NaCaLaF$_6$ (P3, no. 143), neutral fluorine monovacancy (next to 1 Ca, 8 F, 2 La and 1 Na), 27-atom supercell; HSE; computed maximum bandgap in the neighbourhood of the Fermi energy: 6.466 eV; computed ε(lowest unoccupied) − ε(highest occupied): 1.682 eV; cell spin magnetic moment: 1 μB; largest on-site spin moment: 0.066 μB
TaW$_4$Mo (P-3m1, no. 164), (10-10) face, 11.7 Å thin film; PET-OMAD-S (machine-learned potential); γ$_{surf}$: 3.61 J/m^2
ordered Sr$_{0.5}$Ca$_{0.5}$Te$_2$ (P4/nbm, no. 125), (100) face, 10.3 Å thin film; r²SCAN; γ$_{surf}$: 0.43 J/m^2
ScTi$_2$Fe$_3$ (P4/mmm, no. 123), tungsten substitutional on titanium, 1/8 substitution; r²SCAN; cell length a: 2.979 Å; lattice constant c: 9.063 Å; doped-site bond distance d$_{avg}$, averaged over the 8 nearest neighbours: 2.519 Å; relative change in volume per atom: 0.489 %
VF$_3$ (Pnma, no. 62); r²SCAN+rVV10; largest on-site spin moment: 1.647 μB
ordered Hf$_{0.25}$Zr$_{0.5}$Ti$_{0.25}$N (P4mm, no. 99), molybdenum substitutional on zirconium (site 1 of 2), 1/8 substitution; r²SCAN; substitution energy E$_{sub}$: 3.11 eV
TaMoS$_4$ (Pc, no. 7), free-standing 2D crystal, 1 layer thick; HSE06+D3(BJ); work function φ: 6.23 eV
Hf$_{10}$Ga$_6$N (P-31m, no. 162), (11-20) face, 7.9 Å thin film; GGA-PBEsol; work function φ: 4.52 eV
Hf2ZrCo3 (P4/mmm), (110) surface, 8.8 Å film; r²SCAN (remark: doubtful); largest on-site spin moment: 1.411 μB
Cs3RbLi4Si2O8 (P1); HSE (remark: doubtful: it includes the strain energy of another functional's geometry); excess enthalpy over a mechanical mixture of P-1 Rb$_2$Li$_2$SiO$_4$ and P-1 Cs$_2$Li$_2$SiO$_4$: 1.260 meV per atom
InGaBP$_3$ (Cm, no. 8); MS1; computed lowest direct bandgap: 1.205 eV
Hf$_3$CN$_2$ (P4/mmm, no. 123), neutral nitrogen monovacancy (site 1 of 3), 48-atom simulation cell, with respect to the elemental phases; SG4 (remark: doubtful: it includes the strain energy of another functional's geometry); formation energy E$_f$: 3.69 eV